r2SCAN with semicore states run on InGaZnO₄ quenched into the amorphous state at 270 K ps⁻¹, O atom (bonded to 2 In and 1 Ga at 1.78 to 2.11 Å), non-defective cell, melt-quench realization 7 (remark: such values missed their lab check; a learned potential made the glass) finished: oxygen-17 quadrupolar coupling C_Q = 5.04 MHz
HSE06 on r2SCAN geometries run on amorphous indium-zinc oxide (1:3 In:Zn), O atom (bonded to 2 In and 2 Zn at 1.93 to 2.24 Å), non-defective cell, melt-quench realization 3 (remark: such values missed their lab check; a learned potential made the glass) finished: oxygen-17 quadrupolar coupling C_Q = 1.68 MHz
LAK on r2SCAN geometries run on amorphous indium-zinc oxide (1:5 In:Zn), O atom (bonded to 4 Zn; 3.90 Å from the defect) at interstitial H (charge +1; as a hydroxyl; nearest metals Zn at 2.5 Å, Zn at 2.5 Å, Zn at 2.6 Å, Zn at 2.7 Å and Zn at 2.8 Å) (remark: such values missed their lab check; a learned potential made the glass; includes a lasting rearrangement of the glass) finished: oxygen-17 quadrupolar coupling C_Q = 1.45 MHz
DFT-r2SCAN run on amorphous In-Zn oxide (In:Zn = 5:1), O atom (bonded to 3 In and 1 Zn; 3.81 Å from the defect) at interstitial H (charge +1; as a hydroxyl; nearest metals In at 2.4 Å, In at 2.5 Å, In at 2.6 Å, In at 2.8 Å and In at 3.3 Å) (remark: such values missed their lab check; a learned potential made the glass) finished: oxygen-17 quadrupolar coupling C_Q = -1.20 MHz, asymmetry parameter η of the electric field gradient tensor = 0.84
LAK on r2SCAN geometries run on amorphous Ga-Zn oxide (Ga:Zn = 5:1), O atom (bonded to 3 Ga; to 2 Ga without the defect; 3.06 Å from the defect) at an O vacancy holding one H (charge -1; as H on metal; the missing O was bonded to 3 Ga; nearest metals Ga at 1.5 Å, Ga at 1.7 Å, Ga at 2.1 Å, Ga at 3.2 Å and Ga at 3.4 Å) (remark: such values missed their lab check; a learned potential made the glass; metals trap two of the electrons, and in HSE06 such forms are almost never as stable as charge +1) finished: oxygen-17 quadrupolar coupling C_Q = 5.33 MHz
DFT-r2SCAN run on amorphous phase of In-Ga-Zn-O with 1:4:1 cation stoichiometry, O atom (bonded to 2 Ga and 1 Zn; 3.73 Å from the defect) at an O vacancy (charge 0; the missing O was bonded to 1 In and 1 Ga; nearest metals Ga at 1.6 Å, In at 1.7 Å, Ga at 2.8 Å, Zn at 3.0 Å and Ga at 3.7 Å) (remark: such values missed their lab check; a learned potential made the glass) finished: oxygen-17 quadrupolar coupling C_Q = 4.82 MHz, asymmetry parameter η of the electric field gradient tensor = 0.56
LAK on r2SCAN geometries run on amorphous In-Zn oxide (In:Zn = 1:1), O atom (bonded to 2 In and 2 Zn at 2.00 to 2.15 Å), defect-free, quenched sample 4 (remark: such values missed their lab check; a learned potential made the glass) finished: oxygen-17 quadrupolar coupling C_Q = 2.17 MHz
DFT-r2SCAN run on amorphous phase of In-Ga-Zn-O with 3:2:1 cation stoichiometry, O atom (bonded to 2 In and 1 Zn; 3.36 Å from the defect) at interstitial H (charge +1; as a hydroxyl; nearest metals Ga at 2.4 Å, Zn at 2.5 Å, Ga at 3.1 Å, In at 3.2 Å and Zn at 3.7 Å) (remark: such values missed their lab check; a learned potential made the glass) finished: oxygen-17 quadrupolar coupling C_Q = 2.56 MHz, asymmetry parameter η of the electric field gradient tensor = 0.15
LAK on r2SCAN geometries run on Ga₂O₃ (amorphous), O atom (bonded to 3 Ga at 1.84 to 2.01 Å), non-defective cell, melt-quench realization 2 (remark: such values missed their lab check; a learned potential made the glass; the sign means little, as η is near 1) finished: oxygen-17 quadrupolar coupling C_Q = 4.57 MHz
LAK on r2SCAN geometries run on amorphous phase of In-Ga-Zn-O with 5:1:3 cation stoichiometry, O atom (bonded to 3 In and 1 Zn; 3.83 Å from the defect) at an O vacancy (charge +2; the missing O was bonded to 2 In and 1 Zn; nearest metals Zn at 2.0 Å, In at 2.4 Å, In at 2.5 Å, In at 3.4 Å and In at 3.5 Å) (remark: such values missed their lab check; a learned potential made the glass) finished: oxygen-17 quadrupolar coupling C_Q = -1.54 MHz
HSE06 on r2SCAN geometries run on amorphous In-Ga-Zn oxide (In:Ga:Zn = 2:1:1), O atom (bonded to 3 In; 2.06 Å from the defect) at interstitial H (charge +1; as a hydroxyl; nearest metals Zn at 2.5 Å, In at 2.6 Å, In at 2.7 Å, In at 2.9 Å and In at 3.2 Å) (remark: such values missed their lab check; a learned potential made the glass) finished: oxygen-17 quadrupolar coupling C_Q = 4.04 MHz
DFT-r2SCAN run on amorphous phase of In-Ga-Zn-O with 2:3:1 cation stoichiometry, O atom (bonded to 1 In and 2 Ga; 3.55 Å from the defect) at interstitial H (charge -1; as H on metal; nearest metals In at 1.8 Å, Ga at 1.8 Å, Zn at 2.8 Å, Ga at 3.0 Å and In at 3.1 Å) (remark: such values missed their lab check; a learned potential made the glass; usually not the lowest form at this charge) finished: oxygen-17 quadrupolar coupling C_Q = 5.04 MHz, asymmetry parameter η of the electric field gradient tensor = 0.39
LAK on r2SCAN geometries run on amorphous In-Ga-Zn oxide (In:Ga:Zn = 2:1:2), O atom (bonded to 1 In and 3 Zn at 1.94 to 2.32 Å), defect-free, quenched sample 3 (remark: such values missed their lab check; a learned potential made the glass) finished: oxygen-17 quadrupolar coupling C_Q = -3.73 MHz
HSE06 on r2SCAN geometries run on amorphous In-Ga oxide (In:Ga = 1:5), O atom (bonded to 3 Ga; 3.00 Å from the defect) at an O vacancy (charge +2; the missing O was bonded to 1 In and 3 Ga; nearest metals In at 2.0 Å, Ga at 2.2 Å, Ga at 2.4 Å, Ga at 2.8 Å and Ga at 3.3 Å) (remark: such values missed their lab check; a learned potential made the glass; includes a lasting rearrangement of the glass) finished: oxygen-17 quadrupolar coupling C_Q = 5.85 MHz
HSE06 on r2SCAN geometries run on amorphous phase of In-Ga-Zn-O with 1:2:1 cation stoichiometry, O atom (bonded to 1 In, 1 Ga and 1 Zn; 3.55 Å from the defect) at an O vacancy holding one H (charge -1; as H on metal; the missing O was bonded to 1 In, 2 Ga and 1 Zn; nearest metals Ga at 1.6 Å, In at 1.8 Å, Ga at 2.1 Å, Zn at 2.6 Å and Zn at 3.6 Å) (remark: such values missed their lab check; a learned potential made the glass; metals trap two of the electrons, and in HSE06 such forms are almost never as stable as charge +1; the sign means little, as η is near 1) finished: oxygen-17 quadrupolar coupling C_Q = -4.37 MHz
r2SCAN with semicore states run on amorphous indium-gallium oxide (1:1 In:Ga), O atom (bonded to 3 Ga at 1.85 to 2.08 Å), non-defective cell, melt-quench realization 1 (remark: such values missed their lab check; a learned potential made the glass) finished: oxygen-17 quadrupolar coupling C_Q = 5.43 MHz
LAK on r2SCAN geometries run on amorphous phase of In-Ga-Zn-O with 10:1:1 cation stoichiometry, O atom (bonded to 4 In; 2.90 Å from the defect) at interstitial H (charge -1; as a hydroxyl; nearest metals In at 2.6 Å, Zn at 2.6 Å, In at 2.7 Å, In at 2.8 Å and Zn at 2.9 Å) (remark: such values missed their lab check; a learned potential made the glass; it may ionize in a larger cell; metals trap two of the electrons, and in HSE06 such forms are almost never as stable as charge +1) finished: oxygen-17 quadrupolar coupling C_Q = 3.53 MHz
DFT-r2SCAN run on amorphous indium-zinc oxide (2:1 In:Zn), O atom (bonded to 1 In and 3 Zn; 3.87 Å from the defect) at interstitial H (charge -1; as a hydroxyl; nearest metals Zn at 2.5 Å, Zn at 2.6 Å, In at 2.6 Å, In at 2.6 Å and In at 2.8 Å) (remark: such values missed their lab check; a learned potential made the glass; it may ionize in a larger cell; metals trap two of the electrons, and in HSE06 such forms are almost never as stable as charge +1; includes a lasting rearrangement of the glass) finished: oxygen-17 quadrupolar coupling C_Q = -3.08 MHz, asymmetry parameter η of the electric field gradient tensor = 0.15
r2SCAN with semicore states run on amorphous In2O3, O atom (bonded to 3 In at 2.06 to 2.23 Å), defect-free, quenched sample 3 (remark: such values missed their lab check; a learned potential made the glass; the sign means little, as η is near 1) finished: oxygen-17 quadrupolar coupling C_Q = 1.86 MHz
r2SCAN with semicore states run on amorphous phase of In-Ga-Zn-O with 4:2:3 cation stoichiometry, O atom (bonded to 2 In and 2 Zn at 1.98 to 2.13 Å), non-defective cell, melt-quench realization 4 (remark: such values missed their lab check; a learned potential made the glass) finished: oxygen-17 quadrupolar coupling C_Q = 3.12 MHz
LAK on r2SCAN geometries run on amorphous phase of In-Ga-Zn-O with 1:3:6 cation stoichiometry, O atom (bonded to 4 Zn at 1.94 to 1.99 Å), non-defective cell, melt-quench realization 2 (remark: such values missed their lab check; a learned potential made the glass) finished: oxygen-17 quadrupolar coupling C_Q = 1.34 MHz
LAK on r2SCAN geometries run on amorphous phase of In-Ga-Zn-O with 1:3:2 cation stoichiometry, O atom (bonded to 2 Ga and 1 Zn; 3.85 Å from the defect) at interstitial H (charge +1; as a hydroxyl; nearest metals Zn at 2.4 Å, Ga at 2.4 Å, In at 2.7 Å, Zn at 3.1 Å and In at 3.1 Å) (remark: such values missed their lab check; a learned potential made the glass) finished: oxygen-17 quadrupolar coupling C_Q = 5.02 MHz
DFT-r2SCAN run on amorphous phase of In-Ga-Zn-O with 2:2:1 cation stoichiometry, O atom (bonded to 2 In and 1 Ga; 3.88 Å from the defect) at interstitial H (charge -1; as a hydroxyl; nearest metals Zn at 2.4 Å, Ga at 2.5 Å, In at 2.5 Å, In at 3.0 Å and Ga at 3.2 Å) (remark: such values missed their lab check; a learned potential made the glass; it may ionize in a larger cell; metals trap two of the electrons, and in HSE06 such forms are almost never as stable as charge +1) finished: oxygen-17 quadrupolar coupling C_Q = 4.79 MHz, asymmetry parameter η of the electric field gradient tensor = 0.42
DFT-r2SCAN run on amorphous indium-gallium oxide (1:2 In:Ga), O atom (bonded to 2 In and 2 Ga; 2.76 Å from the defect) at interstitial H (charge -1; as H on metal; nearest metals In at 1.9 Å, In at 1.9 Å, Ga at 2.7 Å, Ga at 2.8 Å and Ga at 3.3 Å) (remark: such values missed their lab check; a learned potential made the glass; usually not the lowest form at this charge) finished: oxygen-17 quadrupolar coupling C_Q = 3.51 MHz, asymmetry parameter η of the electric field gradient tensor = 0.25
LAK on r2SCAN geometries run on amorphous phase of In-Ga-Zn-O with 5:1:6 cation stoichiometry, O atom (bonded to 1 Ga and 3 Zn; 2.60 Å from the defect) at interstitial H (charge -1; as a hydroxyl; nearest metals Zn at 2.5 Å, In at 2.6 Å, In at 2.6 Å, Ga at 2.7 Å and Zn at 2.9 Å) (remark: such values missed their lab check; a learned potential made the glass; it may ionize in a larger cell; metals trap two of the electrons, and in HSE06 such forms are almost never as stable as charge +1) finished: oxygen-17 quadrupolar coupling C_Q = -2.59 MHz
HSE06 on r2SCAN geometries run on amorphous phase of In-Ga-Zn-O with 3:1:2 cation stoichiometry, O atom (bonded to 3 In and 1 Zn at 2.07 to 2.25 Å), non-defective cell, melt-quench realization 5 (remark: such values missed their lab check; a learned potential made the glass) finished: oxygen-17 quadrupolar coupling C_Q = -1.94 MHz
LAK on r2SCAN geometries run on amorphous gallium-zinc oxide (1:5 Ga:Zn), O atom (bonded to 1 Ga and 2 Zn; 3.53 Å from the defect) at an O vacancy (charge +2; the missing O was bonded to 1 Ga and 3 Zn; nearest metals Zn at 2.1 Å, Zn at 2.2 Å, Zn at 2.3 Å, Ga at 2.4 Å and Zn at 3.5 Å) (remark: such values missed their lab check; a learned potential made the glass; includes a lasting rearrangement of the glass) finished: oxygen-17 quadrupolar coupling C_Q = 4.05 MHz
LAK on r2SCAN geometries run on amorphous In-Ga-Zn oxide (In:Ga:Zn = 2:1:3), O atom (bonded to 1 In and 3 Zn; 3.58 Å from the defect) at an O vacancy holding one H (charge +1; as H on metal; the missing O was bonded to 2 In, 1 Ga and 1 Zn; nearest metals In at 2.1 Å, In at 2.3 Å, Ga at 2.3 Å, Zn at 3.0 Å and Zn at 3.4 Å) (remark: such values missed their lab check; a learned potential made the glass) finished: oxygen-17 quadrupolar coupling C_Q = -1.82 MHz
LAK on r2SCAN geometries run on amorphous indium-zinc oxide (1:2 In:Zn), O atom (bonded to 4 Zn; 2.65 Å from the defect) at an O vacancy holding one H (charge -1; as H on metal; the missing O was bonded to 1 In and 3 Zn; nearest metals In at 1.9 Å, Zn at 1.9 Å, Zn at 2.3 Å, Zn at 2.4 Å and Zn at 3.6 Å) (remark: such values missed their lab check; a learned potential made the glass; it may ionize in a larger cell; metals trap two of the electrons, and in HSE06 such forms are almost never as stable as charge +1) finished: oxygen-17 quadrupolar coupling C_Q = -2.40 MHz